Simulation summary

fcc Rh, (001) surface, 11.5 Å thin film by PBE → electron work function 5.1 eV [experiment: Rh (fcc, Fm-3m): work function = 4.8 eV (photoelectric)]
W2MoSi6 [C2/m], (100) surface, 11.8 Å film by PBEsol → electron work function 4.9 eV